Computed values

Compound; Space group; Case; Functional; Density of states within about 0.2 eV of the Fermi level [states/eV per atom]; Energy relative to the unstrained cell [meV/atom]; Uniaxial stress, positive in tension [GPa]
MoN; P63/mmc, hexagonal; +1% [0001] uniaxial strain; HSE12s; 0.270; 2.172; 7.514